Relaxed structures from a DFT study of the reaction ZrCl4 → ZrCl3* + Cl* (dissociative adsorption) on bare β-Si3N4(0001)

They can include metastable forms, forms that only their symmetry keeps from distorting, and reference structures, such as a clean host or a free molecule. Many lattices were held, and may come from another functional. Learned potentials proposed many of the starting structures, and made any amorphous part.

A slab (4 Cl, 18 H, 60 N, 45 Si and 1 Zr atoms), relaxed in r2SCAN+rVV10 with the first 60 atoms held:
128
Lattice="13.1581 0 0 -6.5791 11.3953 0 0 0 25" pbc="T T F"
H 10.907 0.976 6
H 6.859 1.361 6
H 1.971 1.461 6
H 4.328 4.775 6
H 0.28 5.159 6
H 8.55 5.26 6
H -2.251 8.573 6
H 6.859 8.958 6
H 1.971 9.058 6
H 4.546 1.866 6.36
H -0.657 2.727 6.36
H 9.269 3.005 6.359
H -2.033 5.664 6.36
H 5.922 6.525 6.36
H 2.689 6.803 6.359
H 4.546 9.463 6.36
H -0.657 10.323 6.36
H -3.89 10.602 6.359
N 8.772 0 7.197
Si 10.487 0.212 7.197
Si 7.731 1.379 7.197
Si 1.52 2.207 7.197
N -0.203 2.392 7.197
N 4.609 2.426 7.197
N 8.752 2.779 7.197
N 2.193 3.798 7.197
Si 3.908 4.011 7.197
Si 1.152 5.177 7.197
Si 8.099 6.006 7.197
N -1.97 6.225 7.197
N 6.376 6.191 7.197
N 2.173 6.577 7.197
N -4.386 7.597 7.197
Si -2.672 7.809 7.197
Si 7.731 8.975 7.197
Si 1.52 9.804 7.197
N -0.203 9.989 7.197
N 4.609 10.023 7.197
N -4.406 10.375 7.197
N 4.386 0 8.649
N 10.985 1.02 8.649
N 1.97 1.372 8.649
N 6.783 1.406 8.649
Si 5.059 1.591 8.649
Si -1.152 2.42 8.649
Si 9.251 3.586 8.649
N -2.193 3.799 8.649
N 4.406 4.818 8.649
N 0.203 5.205 8.649
N 8.549 5.171 8.649
Si -1.52 5.389 8.649
Si 5.427 6.218 8.649
Si 2.672 7.384 8.649
N 4.386 7.597 8.649
N -2.173 8.617 8.649
N 1.97 8.969 8.649
N 6.782 9.003 8.649
Si 5.059 9.188 8.649
Si -1.152 10.017 8.649
Si -3.908 11.183 8.649
Si 10.489 0.197 10.075
Si 7.743 1.404 10.073
Si 1.492 2.205 10.073
N -0.241 2.368 10.12
N 4.654 2.413 10.102
N 8.75 2.824 10.12
N 2.194 3.806 10.121
Si 3.935 3.965 10.103
Si 1.164 5.187 10.075
Si 8.085 6.012 10.074
N -1.93 6.204 10.121
N 6.356 6.183 10.093
N 2.176 6.599 10.093
N 8.766 7.593 10.121
Si -2.654 7.786 10.074
Si 7.757 9.021 10.103
Si 1.468 9.804 10.103
N -0.236 9.958 10.102
N 4.629 10.011 10.093
N -4.418 10.42 10.102
N 2.2 11.391 10.121
N 4.386 0 11.529
N 6.807 1.317 11.517
N 2.036 1.438 11.517
Si 5.404 6.155 11.534
Si 2.63 7.437 11.535
N -2.262 8.641 11.518
Si 5.127 9.199 11.535
N 10.968 0.931 11.597
Si 5.069 1.566 11.629
N -2.193 3.799 11.61
N 4.395 4.78 11.578
N 0.291 5.235 11.598
N 8.48 5.231 11.596
N 4.387 7.597 11.628
N 1.945 8.999 11.578
N 6.822 9.01 11.579
Si -1.176 10.021 11.629
Si -3.891 11.203 11.629
Si -1.166 2.391 11.664
Si 9.233 3.614 11.665
Si -1.486 5.391 11.666
Si 7.929 1.435 12.773
Si 1.374 2.35 12.774
Si 1.496 5.226 12.8
Si 7.885 6.28 12.797
Si -2.72 7.612 12.774
Si 3.782 11.286 12.801
N -0.208 2.394 13.035
N 4.708 2.36 13.032
N 8.753 2.786 13.036
Si 4.036 3.82 13.023
N -1.965 6.221 13.036
N 6.251 6.431 13.006
N 2.447 6.564 13.007
Si 7.831 9.179 13.023
Si 1.296 9.79 13.023
N 4.464 9.794 13.007
N -0.306 9.939 13.03
N -4.4 10.493 13.032
N 2.245 3.767 13.22
N -4.383 7.656 13.22
N 2.143 11.368 13.22
Zr 4.387 7.592 14.01
Cl 4.477 4.917 14.779
Cl 2.026 8.86 14.78
Cl 6.661 9.005 14.781
Cl 4.383 7.588 16.389

A slab (4 Cl, 18 H, 60 N, 45 Si and 1 Zr atoms), relaxed in r2SCAN+rVV10 with the first 60 atoms held:
128
Lattice="13.1581 0 0 -6.5791 11.3953 0 0 0 25" pbc="T T F"
H 10.907 0.976 6
H 6.859 1.361 6
H 1.971 1.461 6
H 4.328 4.775 6
H 0.28 5.159 6
H 8.55 5.26 6
H -2.251 8.573 6
H 6.859 8.958 6
H 1.971 9.058 6
H 4.546 1.866 6.36
H -0.657 2.727 6.36
H 9.269 3.005 6.359
H -2.033 5.664 6.36
H 5.922 6.525 6.36
H 2.689 6.803 6.359
H 4.546 9.463 6.36
H -0.657 10.323 6.36
H -3.89 10.602 6.359
N 8.772 0 7.197
Si 10.487 0.212 7.197
Si 7.731 1.379 7.197
Si 1.52 2.207 7.197
N -0.203 2.392 7.197
N 4.609 2.426 7.197
N 8.752 2.779 7.197
N 2.193 3.798 7.197
Si 3.908 4.011 7.197
Si 1.152 5.177 7.197
Si 8.099 6.006 7.197
N -1.97 6.225 7.197
N 6.376 6.191 7.197
N 2.173 6.577 7.197
N -4.386 7.597 7.197
Si -2.672 7.809 7.197
Si 7.731 8.975 7.197
Si 1.52 9.804 7.197
N -0.203 9.989 7.197
N 4.609 10.023 7.197
N -4.406 10.375 7.197
N 4.386 0 8.649
N 10.985 1.02 8.649
N 1.97 1.372 8.649
N 6.783 1.406 8.649
Si 5.059 1.591 8.649
Si -1.152 2.42 8.649
Si 9.251 3.586 8.649
N -2.193 3.799 8.649
N 4.406 4.818 8.649
N 0.203 5.205 8.649
N 8.549 5.171 8.649
Si -1.52 5.389 8.649
Si 5.427 6.218 8.649
Si 2.672 7.384 8.649
N 4.386 7.597 8.649
N -2.173 8.617 8.649
N 1.97 8.969 8.649
N 6.782 9.003 8.649
Si 5.059 9.188 8.649
Si -1.152 10.017 8.649
Si -3.908 11.183 8.649
N 8.787 0.01 10.114
Si 10.505 0.214 10.132
Si 7.743 1.403 10.076
Si 1.485 2.206 10.074
N -0.238 2.37 10.114
N 4.657 2.408 10.112
N 8.744 2.827 10.116
N 2.197 3.802 10.132
Si 3.942 3.964 10.112
Si 1.16 5.177 10.072
Si 8.091 6.008 10.075
N -1.928 6.205 10.123
N 6.366 6.184 10.083
N 2.178 6.583 10.076
N -4.383 7.597 10.126
Si -2.643 7.784 10.078
Si 7.771 9.017 10.06
Si 1.483 9.823 10.096
N -0.232 9.957 10.104
N 4.631 10.014 10.089
N -4.41 10.423 10.11
N 6.816 1.302 11.529
N 2.037 1.441 11.526
Si 5.423 6.154 11.529
Si 2.615 7.431 11.498
N -2.265 8.643 11.532
N 6.822 8.997 11.529
Si 5.106 9.208 11.524
N 10.963 3.792 11.598
N 4.409 4.788 11.582
N 8.504 5.235 11.595
N 0.283 5.253 11.587
N 4.391 7.586 11.607
N 1.971 8.998 11.551
Si -1.148 10.016 11.645
Si -3.881 11.231 11.629
N -2.181 11.393 11.574
N 11.028 0.897 11.659
Si 5.089 1.58 11.654
Si -1.165 2.38 11.668
Si 9.235 3.598 11.664
Si -1.491 5.374 11.661
Si 7.989 1.383 12.76
Si 1.409 2.405 12.769
Si 1.483 5.243 12.792
Si 7.887 6.252 12.803
Si -2.692 7.611 12.797
Si -5.2 9.129 12.804
N 4.693 2.386 13.044
N -0.164 2.527 12.998
N 8.734 2.782 13.023
N -1.987 6.196 13.041
N 6.274 6.465 12.98
N 2.41 6.595 12.98
N 4.519 9.743 13.022
Si 1.354 9.822 12.986
N -0.26 9.884 13.034
Si 4.054 3.865 13.051
N -4.385 10.476 13.05
Si 3.967 11.393 13.115
N 2.273 3.813 13.23
N 2.202 11.332 13.17
N -4.388 7.656 13.258
Zr 4.278 7.734 13.874
Cl 11.196 0.81 14.845
Cl 4.466 5.019 14.804
Cl 2.127 8.868 14.839
Cl 5.65 8.189 15.747

A slab (4 Cl, 18 H, 60 N, 45 Si and 1 Zr atoms), relaxed in r2SCAN+rVV10 with the first 60 atoms held:
128
Lattice="13.1581 0 0 -6.5791 11.3953 0 0 0 25" pbc="T T F"
H 10.907 0.976 6
H 6.859 1.361 6
H 1.971 1.461 6
H 4.328 4.775 6
H 0.28 5.159 6
H 8.55 5.26 6
H -2.251 8.573 6
H 6.859 8.958 6
H 1.971 9.058 6
H 4.546 1.866 6.36
H -0.657 2.727 6.36
H 9.269 3.005 6.359
H -2.033 5.664 6.36
H 5.922 6.525 6.36
H 2.689 6.803 6.359
H 4.546 9.463 6.36
H -0.657 10.323 6.36
H -3.89 10.602 6.359
N 8.772 0 7.197
Si 10.487 0.212 7.197
Si 7.731 1.379 7.197
Si 1.52 2.207 7.197
N -0.203 2.392 7.197
N 4.609 2.426 7.197
N 8.752 2.779 7.197
N 2.193 3.798 7.197
Si 3.908 4.011 7.197
Si 1.152 5.177 7.197
Si 8.099 6.006 7.197
N -1.97 6.225 7.197
N 6.376 6.191 7.197
N 2.173 6.577 7.197
N -4.386 7.597 7.197
Si -2.672 7.809 7.197
Si 7.731 8.975 7.197
Si 1.52 9.804 7.197
N -0.203 9.989 7.197
N 4.609 10.023 7.197
N -4.406 10.375 7.197
N 4.386 0 8.649
N 10.985 1.02 8.649
N 1.97 1.372 8.649
N 6.783 1.406 8.649
Si 5.059 1.591 8.649
Si -1.152 2.42 8.649
Si 9.251 3.586 8.649
N -2.193 3.799 8.649
N 4.406 4.818 8.649
N 0.203 5.205 8.649
N 8.549 5.171 8.649
Si -1.52 5.389 8.649
Si 5.427 6.218 8.649
Si 2.672 7.384 8.649
N 4.386 7.597 8.649
N -2.173 8.617 8.649
N 1.97 8.969 8.649
N 6.782 9.003 8.649
Si 5.059 9.188 8.649
Si -1.152 10.017 8.649
Si -3.908 11.183 8.649
N 8.754 0.009 10.091
Si 10.478 0.209 10.086
Si 7.733 1.406 10.069
Si 1.522 2.216 10.087
N -0.211 2.344 10.118
N 4.643 2.416 10.108
N 8.744 2.813 10.108
N 2.209 3.809 10.092
Si 3.93 3.994 10.069
Si 1.183 5.201 10.062
Si 8.073 5.994 10.069
N -1.919 6.205 10.122
N 6.35 6.165 10.108
N 2.166 6.631 10.121
N 8.774 7.577 10.092
Si -2.667 7.77 10.062
Si 7.738 8.969 10.087
Si 1.483 9.82 10.062
N -0.246 9.955 10.122
N 4.655 10.04 10.118
N -4.444 10.406 10.118
N 10.814 1.095 11.527
N 6.755 1.293 11.515
N 2.12 1.482 11.528
N 4.32 4.898 11.516
N 0.254 5.09 11.531
N 8.661 5.204 11.515
N -2.298 8.63 11.531
N 6.803 8.817 11.528
N 2.044 9.07 11.531
Si 5.024 1.573 11.634
Si -1.132 2.34 11.625
Si 9.283 3.564 11.634
Si -1.467 5.357 11.641
Si 5.429 6.256 11.634
Si 2.673 7.445 11.64
Si 5.119 9.245 11.626
Si -1.205 9.987 11.641
Si -3.987 11.205 11.626
N -2.135 3.758 11.677
N 4.392 7.668 11.677
N -2.258 11.364 11.677
Si 7.878 1.439 12.766
Si 3.886 3.851 12.767
Si 1.391 5.328 12.758
Si 7.971 6.103 12.766
Si -2.659 7.526 12.758
Si 1.27 9.933 12.76
Si 10.41 0.22 12.959
N -0.092 1.937 12.973
Si 1.563 2.269 12.96
N 4.657 2.469 13.005
N 8.691 2.796 13.004
N 6.389 6.126 13.005
N -1.831 6.191 13.049
N 2.131 6.714 13.048
Si 7.763 8.906 12.959
N -0.301 9.883 13.049
N 4.947 10.348 12.973
N -4.856 10.505 12.974
N 2.202 3.89 13.18
N -4.311 7.542 13.18
N 2.109 11.357 13.177
Zr 6.578 11.394 14.103
Cl 10.803 1.231 14.736
Cl 2.241 1.423 14.737
Cl 6.69 8.74 14.736
Cl 6.576 11.393 16.496

A slab (4 Cl, 18 H, 60 N, 45 Si and 1 Zr atoms), relaxed in r2SCAN+rVV10 with the first 60 atoms held:
128
Lattice="13.1581 0 0 -6.5791 11.3953 0 0 0 25" pbc="T T F"
H 10.907 0.976 6
H 6.859 1.361 6
H 1.971 1.461 6
H 4.328 4.775 6
H 0.28 5.159 6
H 8.55 5.26 6
H -2.251 8.573 6
H 6.859 8.958 6
H 1.971 9.058 6
H 4.546 1.866 6.36
H -0.657 2.727 6.36
H 9.269 3.005 6.359
H -2.033 5.664 6.36
H 5.922 6.525 6.36
H 2.689 6.803 6.359
H 4.546 9.463 6.36
H -0.657 10.323 6.36
H -3.89 10.602 6.359
N 8.772 0 7.197
Si 10.487 0.212 7.197
Si 7.731 1.379 7.197
Si 1.52 2.207 7.197
N -0.203 2.392 7.197
N 4.609 2.426 7.197
N 8.752 2.779 7.197
N 2.193 3.798 7.197
Si 3.908 4.011 7.197
Si 1.152 5.177 7.197
Si 8.099 6.006 7.197
N -1.97 6.225 7.197
N 6.376 6.191 7.197
N 2.173 6.577 7.197
N -4.386 7.597 7.197
Si -2.672 7.809 7.197
Si 7.731 8.975 7.197
Si 1.52 9.804 7.197
N -0.203 9.989 7.197
N 4.609 10.023 7.197
N -4.406 10.375 7.197
N 4.386 0 8.649
N 10.985 1.02 8.649
N 1.97 1.372 8.649
N 6.783 1.406 8.649
Si 5.059 1.591 8.649
Si -1.152 2.42 8.649
Si 9.251 3.586 8.649
N -2.193 3.799 8.649
N 4.406 4.818 8.649
N 0.203 5.205 8.649
N 8.549 5.171 8.649
Si -1.52 5.389 8.649
Si 5.427 6.218 8.649
Si 2.672 7.384 8.649
N 4.386 7.597 8.649
N -2.173 8.617 8.649
N 1.97 8.969 8.649
N 6.782 9.003 8.649
Si 5.059 9.188 8.649
Si -1.152 10.017 8.649
Si -3.908 11.183 8.649
N 8.782 0.013 10.117
Si 10.496 0.224 10.125
Si 7.739 1.406 10.078
Si 1.489 2.195 10.081
N -0.237 2.369 10.114
N 4.657 2.406 10.115
N 8.746 2.826 10.118
N 2.194 3.799 10.134
Si 3.935 3.956 10.104
Si 1.157 5.172 10.071
Si 8.099 6.012 10.07
N -1.929 6.209 10.12
N 6.37 6.183 10.074
N 2.176 6.579 10.068
N -4.388 7.599 10.132
Si -2.648 7.792 10.079
Si 7.762 9.026 10.101
Si 1.476 9.827 10.09
N -0.235 9.962 10.107
N 4.614 10.021 10.071
N -4.409 10.424 10.115
N 6.812 1.307 11.531
N 2.054 1.438 11.529
Si 5.425 6.135 11.501
Si 2.598 7.433 11.483
N -2.263 8.648 11.528
N 1.961 8.996 11.542
Si 5.114 9.226 11.485
N -2.193 3.799 11.599
N 4.402 4.786 11.572
N 8.486 5.227 11.591
N 0.289 5.263 11.592
N 4.388 7.583 11.584
N 6.807 9.017 11.569
N -2.181 11.392 11.601
N 11.026 0.902 11.652
Si 5.083 1.577 11.662
Si -1.16 2.389 11.667
Si 9.237 3.601 11.664
Si -1.493 5.387 11.664
Si -1.15 10.012 11.656
Si -3.889 11.199 11.658
Si 7.977 1.39 12.764
Si 1.421 2.394 12.771
Si 1.498 5.247 12.788
Si 7.888 6.273 12.783
Si -2.729 7.614 12.778
N -0.153 2.534 12.994
N 8.748 2.775 13.025
Si 4.055 3.874 13.045
N -1.989 6.215 13.034
N 6.257 6.445 12.959
N 2.438 6.596 12.964
Si 7.804 9.158 13.022
N 4.439 9.732 12.96
Si 1.361 9.821 12.98
N -0.25 9.877 13.044
Si 10.525 0.004 13.09
N 4.715 2.406 13.055
N -4.438 10.479 13.054
N 2.282 3.816 13.241
N -4.398 7.656 13.236
N 2.191 11.336 13.178
Zr 4.373 7.742 13.749
Cl 11.227 0.765 14.826
Cl 4.454 5.093 14.826
Cl 2.238 8.838 14.847
Cl 6.564 8.873 14.85

A slab (4 Cl, 18 H, 60 N, 45 Si and 1 Zr atoms), relaxed in r2SCAN+rVV10 with the first 60 atoms held:
128
Lattice="13.1581 0 0 -6.5791 11.3953 0 0 0 25" pbc="T T F"
H 10.907 0.976 6
H 6.859 1.361 6
H 1.971 1.461 6
H 4.328 4.775 6
H 0.28 5.159 6
H 8.55 5.26 6
H -2.251 8.573 6
H 6.859 8.958 6
H 1.971 9.058 6
H 4.546 1.866 6.36
H -0.657 2.727 6.36
H 9.269 3.005 6.359
H -2.033 5.664 6.36
H 5.922 6.525 6.36
H 2.689 6.803 6.359
H 4.546 9.463 6.36
H -0.657 10.323 6.36
H -3.89 10.602 6.359
N 8.772 0 7.197
Si 10.487 0.212 7.197
Si 7.731 1.379 7.197
Si 1.52 2.207 7.197
N -0.203 2.392 7.197
N 4.609 2.426 7.197
N 8.752 2.779 7.197
N 2.193 3.798 7.197
Si 3.908 4.011 7.197
Si 1.152 5.177 7.197
Si 8.099 6.006 7.197
N -1.97 6.225 7.197
N 6.376 6.191 7.197
N 2.173 6.577 7.197
N -4.386 7.597 7.197
Si -2.672 7.809 7.197
Si 7.731 8.975 7.197
Si 1.52 9.804 7.197
N -0.203 9.989 7.197
N 4.609 10.023 7.197
N -4.406 10.375 7.197
N 4.386 0 8.649
N 10.985 1.02 8.649
N 1.97 1.372 8.649
N 6.783 1.406 8.649
Si 5.059 1.591 8.649
Si -1.152 2.42 8.649
Si 9.251 3.586 8.649
N -2.193 3.799 8.649
N 4.406 4.818 8.649
N 0.203 5.205 8.649
N 8.549 5.171 8.649
Si -1.52 5.389 8.649
Si 5.427 6.218 8.649
Si 2.672 7.384 8.649
N 4.386 7.597 8.649
N -2.173 8.617 8.649
N 1.97 8.969 8.649
N 6.782 9.003 8.649
Si 5.059 9.188 8.649
Si -1.152 10.017 8.649
Si -3.908 11.183 8.649
Si 1.479 9.839 10.049
N 8.781 0.02 10.117
Si 10.505 0.22 10.13
Si 7.741 1.416 10.08
Si 1.489 2.202 10.078
N -0.238 2.364 10.115
N 4.664 2.412 10.112
N 8.747 2.83 10.121
N 2.194 3.804 10.126
Si 3.934 3.963 10.109
Si 1.162 5.184 10.077
Si 8.093 6.014 10.069
N -1.93 6.207 10.12
N 6.366 6.183 10.08
N 2.172 6.598 10.087
N 8.765 7.601 10.132
Si -2.655 7.784 10.073
Si 7.752 9.03 10.109
N -0.232 9.963 10.101
N 4.615 10.018 10.078
N -4.412 10.426 10.113
N 6.82 1.309 11.541
N 2.057 1.45 11.528
Si 5.416 6.152 11.511
Si 2.616 7.443 11.521
N -2.257 8.635 11.524
N 1.972 9.024 11.503
Si 5.093 9.215 11.509
N 4.398 -0.001 11.575
N -2.186 3.797 11.598
N 4.396 4.795 11.577
N 8.497 5.229 11.585
N 0.295 5.267 11.599
N 4.383 7.584 11.595
N 6.8 9.024 11.581
Si -1.18 10.007 11.627
Si -3.892 11.21 11.65
N 11.016 0.9 11.664
Si 5.08 1.581 11.655
Si -1.158 2.384 11.672
Si 9.247 3.61 11.662
Si -1.481 5.385 11.665
Si 7.968 1.426 12.788
Si 1.423 2.42 12.764
Si 1.494 5.29 12.813
Si 7.902 6.27 12.781
Si -2.728 7.601 12.775
Si 1.305 9.962 12.772
N 4.706 2.4 13.044
N -0.152 2.525 12.997
N 8.759 2.796 13.036
Si 4.058 3.876 13.05
N -1.977 6.21 13.036
N 6.275 6.439 12.967
N 2.384 6.671 13.026
Si 7.817 9.166 13.023
N 4.418 9.727 12.987
N -0.269 9.918 13.033
N -4.41 10.477 13.043
Si 3.964 11.388 13.114
N 2.279 3.843 13.23
N -4.387 7.654 13.226
N 2.184 11.348 13.22
Zr 4.486 7.722 13.865
Cl 11.203 0.793 14.841
Cl 4.496 5.026 14.812
Cl 6.65 8.935 14.846
Cl 3.252 8.351 15.772

A slab (4 Cl, 18 H, 60 N, 45 Si and 1 Zr atoms), relaxed in r2SCAN+rVV10 with the first 60 atoms held:
128
Lattice="13.1581 0 0 -6.5791 11.3953 0 0 0 25" pbc="T T F"
H 10.907 0.976 6
H 6.859 1.361 6
H 1.971 1.461 6
H 4.328 4.775 6
H 0.28 5.159 6
H 8.55 5.26 6
H -2.251 8.573 6
H 6.859 8.958 6
H 1.971 9.058 6
H 4.546 1.866 6.36
H -0.657 2.727 6.36
H 9.268 3.005 6.359
H -2.033 5.664 6.36
H 5.922 6.525 6.36
H 2.69 6.803 6.359
H 4.546 9.463 6.36
H -0.657 10.323 6.36
H -3.89 10.602 6.359
N 8.772 0 7.197
Si 10.487 0.212 7.197
Si 7.731 1.378 7.197
Si 1.52 2.207 7.197
N -0.203 2.392 7.197
N 4.609 2.426 7.197
N 8.752 2.779 7.197
N 2.193 3.798 7.197
Si 3.908 4.011 7.197
Si 1.152 5.177 7.197
Si 8.099 6.006 7.197
N -1.97 6.225 7.197
N 6.376 6.19 7.197
N 2.173 6.577 7.197
N -4.386 7.597 7.197
Si -2.672 7.809 7.197
Si 7.731 8.975 7.197
Si 1.52 9.804 7.197
N -0.203 9.989 7.197
N 4.609 10.023 7.197
N -4.406 10.375 7.197
N 4.386 0 8.649
N 10.985 1.02 8.649
N 1.97 1.372 8.649
N 6.782 1.406 8.649
Si 5.059 1.591 8.649
Si -1.152 2.42 8.649
Si 9.251 3.586 8.649
N -2.193 3.798 8.649
N 4.406 4.818 8.649
N 0.203 5.205 8.649
N 8.549 5.171 8.649
Si -1.52 5.39 8.649
Si 5.427 6.218 8.649
Si 2.672 7.384 8.649
N 4.386 7.597 8.649
N -2.173 8.617 8.649
N 1.97 8.969 8.649
N 6.782 9.003 8.649
Si 5.059 9.188 8.649
Si -1.152 10.017 8.649
Si -3.908 11.183 8.649
Si 10.459 0.209 10.081
Si 7.729 1.395 10.071
Si 1.528 2.221 10.085
N -0.207 2.347 10.109
N 4.631 2.411 10.107
N 8.744 2.809 10.107
N 2.214 3.812 10.113
Si 3.94 3.993 10.074
Si 1.185 5.206 10.061
Si 8.074 5.99 10.071
N -1.922 6.207 10.12
N 6.352 6.159 10.111
N 2.173 6.622 10.113
N 8.775 7.573 10.101
Si -2.662 7.778 10.067
Si 7.74 8.96 10.081
Si 1.482 9.791 10.126
N -0.244 9.957 10.117
N 4.654 10.042 10.107
N -4.446 10.399 10.105
N 2.171 11.392 10.098
N 10.813 1.098 11.527
N 6.744 1.333 11.512
N 2.117 1.464 11.527
N 4.364 4.864 11.535
N 0.238 5.073 11.522
N 8.656 5.201 11.523
N -2.299 8.651 11.524
N 6.803 8.813 11.53
Si 5.021 1.569 11.633
Si -1.158 2.356 11.581
Si 9.271 3.556 11.638
Si -1.478 5.365 11.635
Si 5.44 6.249 11.64
Si 2.671 7.442 11.634
N 2.019 9.039 11.596
Si 5.107 9.21 11.576
Si -3.948 11.199 11.58
N -2.145 3.765 11.672
N 4.399 7.649 11.655
Si -1.156 9.995 11.654
N -2.245 11.361 11.658
Si 1.376 5.274 12.749
Si 7.884 1.421 12.753
Si 3.866 3.838 12.78
Si 8.002 6.119 12.776
Si -2.614 7.569 12.774
Si 10.349 0.212 12.94
N -0.096 1.915 12.908
Si 7.78 8.883 12.949
N 4.951 10.361 12.888
N -4.865 10.506 12.908
Si 1.575 2.246 12.959
N 4.57 2.419 13.021
N 8.713 2.777 13.013
N -1.839 6.195 13.045
N 6.42 6.213 13.014
N 2.246 6.573 12.998
N -0.289 9.857 13.042
Si 1.339 9.754 13.07
N 2.095 11.372 13.131
N 2.18 3.839 13.213
N -4.282 7.561 13.212
Zr 6.546 11.379 13.771
Cl 6.774 8.927 14.849
Cl 2.155 8.97 14.788
Cl 10.93 1.02 14.87
Cl 2.008 1.374 14.873
